{"formula": "trigonal Ba₂Rh", "sg": "P3̄m1, no. 164", "case": "neutral Ba monovacancy (V_Ba) (site 1 of 3), 36-atom host supercell", "xc": "WC", "N(E) within ~0.4 eV of EF [states/eV per atom]": 0.587}
{"formula": "tetragonal Zr₂MoGe₂", "sg": "P4/mbm, no. 127", "xc": "BEEF-vdW", "N(E) within ~0.4 eV of EF [states/eV per atom]": 0.397}
{"formula": "tetragonal tin ditelluride", "sg": "I4/mmm, no. 139", "case": "Sb-for-Sn substitution (Sb_Sn), 1 out of 10", "xc": "LDA", "N(E) within ~0.4 eV of EF [states/eV per atom]": 0.544}
{"formula": "monoclinic InGa₃B₂As₆", "sg": "Pm, no. 6", "xc": "WC", "N(E) within ~0.4 eV of EF [states/eV per atom]": 0.038}
{"formula": "Ta2Nb4As3P3", "sg": "P1", "xc": "r2SCAN+SOC", "N(E) within ~0.4 eV of EF [states/eV per atom]": 0.210}
{"formula": "monoclinic Ti₅VC₂N₄", "sg": "Cm, no. 8", "xc": "AM05", "N(E) within ~0.4 eV of EF [states/eV per atom]": 0.392}
{"formula": "Fe5Al8", "sg": "I-43m", "case": "In substituting for Al (11-fold site), 1 in 16", "xc": "HSE", "N(E) within ~0.4 eV of EF [states/eV per atom]": 0.292, "spin polarisation near the Fermi level [%]": -4.02, "total spin moment ms of the cell [μB]": 23.92, "maximum site-projected spin moment [μB]": 2.966}
{"formula": "BaMnAl3", "sg": "Pm-3m", "xc": "rMS-RPBEl", "remark": "doubtful", "N(E) within ~0.4 eV of EF [states/eV per atom]": 0.432}
{"formula": "tetragonal Y₂Pt₄AgAl₃", "sg": "P4̄m2, no. 115", "xc": "GGA-PBEsol", "N(E) within ~0.4 eV of EF [states/eV per atom]": 0.452, "modulus of rigidity (Hill average) [GPa]": 35.67, "VRH Young's modulus [GPa]": 98.47, "C11 [GPa]": 163.5, "C12 [GPa]": 129.7, "C13 [GPa]": 117.3}
{"formula": "ZrAuCu4", "sg": "F-43m", "case": "neutral Cu-on-Zr antisite, 24-atom cell", "xc": "HSE", "N(E) within ~0.4 eV of EF [states/eV per atom]": 0.339}
{"formula": "tetragonal Fe₂GaSi", "sg": "P4/mmm, no. 123", "xc": "r2SCAN+rVV10", "N(E) within ~0.4 eV of EF [states/eV per atom]": 0.763, "maximum site-projected spin moment [μB]": 0.116}
{"formula": "tetragonal YSc₂InC", "sg": "P4/mmm, no. 123", "xc": "LDA", "N(E) within ~0.4 eV of EF [states/eV per atom]": 0.402}
{"formula": "tetragonal Ag₅Cu₄", "sg": "I4mm, no. 107", "case": "neutral Ag monovacancy (V_Ag) (site 1 of 5), 36-atom host supercell", "xc": "GGA-PBEsol", "remark": "doubtful: it relaxed to a cell whose proportions differ from the given one's by over 8%", "N(E) within ~0.4 eV of EF [states/eV per atom]": 0.290}
{"formula": "orthorhombic NbMo₂ReS₈", "sg": "Pmm2, no. 25", "case": "Se-for-S substitution (Se_S) (next to 1 Mo and 2 Re), 1 out of 16", "xc": "MS-PBEl", "remark": "doubtful: the cells may differ in a second way, such as a distortion that only some of them made, so their differences needn't come from the stated change", "N(E) within ~0.4 eV of EF [states/eV per atom]": 0.350}
{"formula": "NiAs-type aluminum arsenide", "case": "Cd-for-Al substitution (Cd_Al), 1 out of 24", "xc": "AM05", "N(E) within ~0.4 eV of EF [states/eV per atom]": 0.268}
{"formula": "Hf2TiSe3Te3", "sg": "P3m1", "case": "P substituting for Te (site 3 of 3), 1 in 12", "xc": "r²SCAN", "N(E) within ~0.4 eV of EF [states/eV per atom]": 0.194}
{"formula": "tetragonal ZrTa₂Si₂", "sg": "P4/mbm, no. 127", "case": "W-for-Zr substitution (W_Zr), 1 out of 6", "xc": "SCAN+rVV10", "N(E) within ~0.4 eV of EF [states/eV per atom]": 0.400}
{"formula": "omega-tungsten diboride", "case": "Ag-for-W substitution (Ag_W), 1 out of 16", "xc": "GGA-PBEsol", "N(E) within ~0.4 eV of EF [states/eV per atom]": 0.258}
{"formula": "orthorhombic In₃LaY₂Ga₃", "sg": "Amm2, no. 38", "xc": "HSE", "N(E) within ~0.4 eV of EF [states/eV per atom]": 0.467}
{"formula": "monoclinic TaMoS₂Se₂", "sg": "P2/m, no. 10", "xc": "r2SCAN+D3(BJ)", "N(E) within ~0.4 eV of EF [states/eV per atom]": 0.473}
{"formula": "cubic TiV₂Ir", "sg": "F4̄3m, no. 216", "case": "Hf-for-vanadium substitution (Hf_V) (next to 4 Ti and 4 V), 1 out of 16", "xc": "r2SCAN+rVV10", "N(E) within ~0.4 eV of EF [states/eV per atom]": 0.832}
{"formula": "tetragonal Sr₃Mn₂O₇", "sg": "I4/mmm, no. 139", "case": "neutral Sr monovacancy (V_Sr) (12-fold site), 48-atom host supercell", "xc": "GGA-PBEsol", "remark": "not the ground state", "N(E) within ~0.4 eV of EF [states/eV per atom]": 0.479, "spin polarisation near the Fermi level [%]": 83.53, "total spin moment ms of the cell [μB]": 22, "maximum site-projected spin moment [μB]": 2.256}
{"formula": "monoclinic Ta₂NbW₄", "sg": "Cm, no. 8", "case": "neutral W-on-Ta antisite defect (W_Ta) (14-fold site), 28-atom host supercell", "xc": "HSE", "N(E) within ~0.4 eV of EF [states/eV per atom]": 0.514}
{"formula": "Nb2MoZn", "sg": "P4/mmm", "xc": "HSE", "N(E) within ~0.4 eV of EF [states/eV per atom]": 0.396}